Simulation summary

Calculations on CuPdTi2 [Pm] with EAM (force field) yield an isotropic shear modulus μ (Hill approximation) of 30.83 GPa, an aggregate Young's modulus Y (VRH) of 85.23 GPa, a Poisson's ratio (Voigt–Reuss–Hill average) of 0.382, a polycrystalline longitudinal sound velocity of 4.818 km s⁻¹, a polycrystalline transverse sound velocity of 2.104 km s⁻¹ and a θD from elastic constants of 281.7 K.

Calculations on MnGe4S5 [I4] with PET-OMat-S (machine-learned potential) (remark: not the ground state) yield an isotropic shear modulus μ (Hill approximation) of 14.45 GPa, an aggregate Young's modulus Y (VRH) of 37.76 GPa, a single-crystal elastic constant C11 of 93.20 GPa, a single-crystal elastic constant C12 of 11.90 GPa, a single-crystal elastic constant C13 of 3.64 GPa and a single-crystal elastic constant C33 of 71.87 GPa.

Calculations on SiGe2 [C2221] with PBEsol yield an isotropic shear modulus μ (Hill approximation) of 51.45 GPa, an aggregate Young's modulus Y (VRH) of 122.4 GPa, a Poisson's ratio (Voigt–Reuss–Hill average) of 0.190, an empirically estimated Vickers hardness of 7.770 GPa and a polycrystalline longitudinal sound velocity of 5.225 km s⁻¹.

With SevenNet-l3i5 (machine-learned potential), we obtain for Y2MnPd4As3 [P-4m2] an isotropic shear modulus μ (Hill approximation) of 18.23 GPa, an aggregate Young's modulus Y (VRH) of 51.57 GPa, a single-crystal elastic constant C11 of 126.5 GPa, a single-crystal elastic constant C12 of 76.43 GPa, a single-crystal elastic constant C13 of 86.44 GPa and a single-crystal elastic constant C33 of 163.8 GPa.

With PET-OMAD-S (machine-learned potential), we obtain for La4Y2Ge3Se3 [P-1] an isotropic shear modulus μ (Hill approximation) of 23.20 GPa, an aggregate Young's modulus Y (VRH) of 61.60 GPa, an energy relative to the C2/m ordering of -0.273 meV/atom, a Poisson's ratio (Voigt–Reuss–Hill average) of 0.327, a polycrystalline longitudinal sound velocity of 3.885 km s⁻¹ and a polycrystalline transverse sound velocity of 1.968 km s⁻¹.

With MACE-MPA-0 (machine-learned potential), we obtain for Fe2PtNi9 [Cmmm] an isotropic shear modulus μ (Hill approximation) of 92.64 GPa, an aggregate Young's modulus Y (VRH) of 242.4 GPa, a Poisson's ratio (Voigt–Reuss–Hill average) of 0.308, a polycrystalline longitudinal sound velocity of 5.774 km s⁻¹, a polycrystalline transverse sound velocity of 3.040 km s⁻¹ and a θD from elastic constants of 448.0 K.

Calculations on ordered Mg0.5Cd0.5Te [P-4m2] with PBEsol+D3(BJ) yield an isotropic shear modulus μ (Hill approximation) of 10.69 GPa, an aggregate Young's modulus Y (VRH) of 29.50 GPa, a single-crystal elastic constant C11 of 61.28 GPa, a single-crystal elastic constant C12 of 27.36 GPa and a single-crystal elastic constant C13 of 35.61 GPa.

Calculations on CaFePdGe2 [I-4m2] with PET-OMat-S (machine-learned potential) (remark: not the ground state) yield an isotropic shear modulus μ (Hill approximation) of 41.17 GPa, an aggregate Young's modulus Y (VRH) of 103.1 GPa, a single-crystal elastic constant C11 of 116.7 GPa, a single-crystal elastic constant C12 of 23.81 GPa, a single-crystal elastic constant C13 of 55.10 GPa and a single-crystal elastic constant C33 of 136.9 GPa.

With PET-OMAD-S (machine-learned potential), we obtain for ordered In0.5Al1.5NP [Cmm2] an isotropic shear modulus μ (Hill approximation) of 52.19 GPa, an aggregate Young's modulus Y (VRH) of 135.7 GPa, a Poisson's ratio (Voigt–Reuss–Hill average) of 0.300, an empirically estimated Vickers hardness of 7.881 GPa, a polycrystalline longitudinal sound velocity of 7.008 km s⁻¹ and a polycrystalline transverse sound velocity of 3.749 km s⁻¹.

With PET-OMat-S (machine-learned potential), we obtain for Li2MgI4 [Cmmm] an isotropic shear modulus μ (Hill approximation) of 9.24 GPa, an aggregate Young's modulus Y (VRH) of 23.02 GPa, a Poisson's ratio (Voigt–Reuss–Hill average) of 0.246, a polycrystalline longitudinal sound velocity of 2.577 km s⁻¹, a polycrystalline transverse sound velocity of 1.495 km s⁻¹ and a θD from elastic constants of 156.7 K.

With PET-OMat-S (machine-learned potential), we obtain for PdCu4In3 [P3m1] an isotropic shear modulus μ (Hill approximation) of 15.86 GPa, an aggregate Young's modulus Y (VRH) of 44.54 GPa, a single-crystal elastic constant C11 of 102.8 GPa, a single-crystal elastic constant C12 of 80.57 GPa, a single-crystal elastic constant C13 of 49.23 GPa and a single-crystal elastic constant C33 of 130.8 GPa.

Calculations on Mg2CdSnSe4 [Fmmm] with SevenNet-l3i5 (machine-learned potential) yield an isotropic shear modulus μ (Hill approximation) of 26.49 GPa, an aggregate Young's modulus Y (VRH) of 68.43 GPa, a frequency of the highest optical mode at Γ in the computed cell of 232.2 cm-1, an energy relative to the Pmm2 ordering of 1.119 meV/atom, a Poisson's ratio (Voigt–Reuss–Hill average) of 0.291 and a polycrystalline longitudinal sound velocity of 4.133 km s⁻¹.

With PBEsol, we obtain for RbTlSc2S4 [P-6m2] an isotropic shear modulus μ (Hill approximation) of 32.02 GPa, an aggregate Young's modulus Y (VRH) of 80.37 GPa, a single-crystal elastic constant C11 of 95.00 GPa, a single-crystal elastic constant C12 of 32.63 GPa and a single-crystal elastic constant C13 of 32.27 GPa.

Calculations on Cd2Sn2HgTe5 [Cm] with PET-OMAD-S (machine-learned potential) yield an isotropic shear modulus μ (Hill approximation) of 20.01 GPa, an aggregate Young's modulus Y (VRH) of 53.04 GPa, a Poisson's ratio (Voigt–Reuss–Hill average) of 0.326, a polycrystalline longitudinal sound velocity of 3.184 km s⁻¹, a polycrystalline transverse sound velocity of 1.620 km s⁻¹ and a θD from elastic constants of 177.3 K.

Calculations on NiVF6 [R-3] with CHGNet 0.3.0 (machine-learned potential) (remark: not the ground state) yield an isotropic shear modulus μ (Hill approximation) of 11.02 GPa, an aggregate Young's modulus Y (VRH) of 28.14 GPa, a single-crystal elastic constant C11 of 38.31 GPa, a single-crystal elastic constant C12 of -0.19 GPa, a single-crystal elastic constant C13 of 20.09 GPa and a single-crystal elastic constant C33 of 49.48 GPa.

Calculations on Sc5Ag4Sn [P4/mmm] (constrained to the Sc5Ag4Al lattice) with PET-OMat-S (machine-learned potential) yield an isotropic shear modulus μ (Hill approximation) of 22.79 GPa, an aggregate Young's modulus Y (VRH) of 62.90 GPa, a single-crystal elastic constant C11 of 96.29 GPa, a single-crystal elastic constant C12 of 82.79 GPa, a single-crystal elastic constant C13 of 82.40 GPa and a single-crystal elastic constant C33 of 100.3 GPa.

With PET-OMat-S (machine-learned potential), we obtain for Sr2AuP [R3m] an isotropic shear modulus μ (Hill approximation) of 14.64 GPa, an aggregate Young's modulus Y (VRH) of 37.23 GPa, a single-crystal elastic constant C11 of 51.25 GPa, a single-crystal elastic constant C12 of 20.52 GPa, a single-crystal elastic constant C13 of 14.06 GPa and a single-crystal elastic constant C33 of 45.63 GPa.

Calculations on Ba3Bi2O7 [I4/mmm] with MACE-MPA-0 (machine-learned potential) yield an isotropic shear modulus μ (Hill approximation) of 47.01 GPa, an aggregate Young's modulus Y (VRH) of 121.0 GPa, a single-crystal elastic constant C11 of 176.7 GPa, a single-crystal elastic constant C12 of 40.18 GPa, a single-crystal elastic constant C13 of 58.03 GPa and a single-crystal elastic constant C33 of 188.8 GPa.

Calculations on Zr2CoSi2 [Immm] with PET-OMat-S (machine-learned potential) yield an isotropic shear modulus μ (Hill approximation) of 95.25 GPa, an aggregate Young's modulus Y (VRH) of 235.5 GPa, a Poisson's ratio (Voigt–Reuss–Hill average) of 0.236, a polycrystalline longitudinal sound velocity of 6.677 km s⁻¹, a polycrystalline transverse sound velocity of 3.925 km s⁻¹ and a θD from elastic constants of 514.2 K.

With PET-OMat-S (machine-learned potential), we obtain for VPSe [Immm] an isotropic shear modulus μ (Hill approximation) of 90.82 GPa, an aggregate Young's modulus Y (VRH) of 217.3 GPa, a Poisson's ratio (Voigt–Reuss–Hill average) of 0.196, a polycrystalline longitudinal sound velocity of 6.421 km s⁻¹, a polycrystalline transverse sound velocity of 3.947 km s⁻¹ and a θD from elastic constants of 522.6 K.

Calculations on In2Al3As3Bi2 [Imm2] with PET-MAD-S 1.6 (machine-learned potential) yield an isotropic shear modulus μ (Hill approximation) of 26.28 GPa, an aggregate Young's modulus Y (VRH) of 67.75 GPa, a Poisson's ratio (Voigt–Reuss–Hill average) of 0.289, a polycrystalline longitudinal sound velocity of 3.996 km s⁻¹, a polycrystalline transverse sound velocity of 2.176 km s⁻¹ and a θD from elastic constants of 236.5 K.

Calculations on CaIn2Sb [P4/mmm] with PET-MAD-S 1.6 (machine-learned potential) yield an isotropic shear modulus μ (Hill approximation) of 17.12 GPa, an aggregate Young's modulus Y (VRH) of 44.84 GPa, a single-crystal elastic constant C11 of 69.22 GPa, a single-crystal elastic constant C12 of 32.59 GPa, a single-crystal elastic constant C13 of 24.79 GPa and a single-crystal elastic constant C33 of 54.41 GPa.

Calculations on ordered NaBr0.5I0.5 [R-3m] with PBEsol+D3 yield an isotropic shear modulus μ (Hill approximation) of 11.86 GPa, an aggregate Young's modulus Y (VRH) of 30.13 GPa, a relative energy E_rel (reference: Imma structure) of -5.82 meV/atom, a Poisson's ratio (Voigt–Reuss–Hill average) of 0.271 and a polycrystalline longitudinal sound velocity of 3.192 km s⁻¹.

Calculations on Ba3Ge2Si2 [Immm] with PET-OMat-S (machine-learned potential) yield an isotropic shear modulus μ (Hill approximation) of 15.74 GPa, an aggregate Young's modulus Y (VRH) of 40.60 GPa, a Poisson's ratio (Voigt–Reuss–Hill average) of 0.290, a polycrystalline longitudinal sound velocity of 3.320 km s⁻¹, a polycrystalline transverse sound velocity of 1.806 km s⁻¹ and a θD from elastic constants of 192.7 K.